* chlorine-passivated silicon (001) 2×1 surface at −1.5% strain parallel to the surface, reaction SiH4(g) + Cl* → H* + SiH3Cl(g) (exchange with a surface group; the two bonds swap partners) at a surface Si atom, in-plane supercell area 2.29 nm²: ωB97M-V//r²SCAN+rVV10 (remark: not checked against measurements) E_ads of the unreacted molecule (negative = bound) -0.15 eV, E(separated products) − E(separated reactants) -0.03 eV, reaction energy excluding product desorption (separated reactants to adsorbed products) 0.01 eV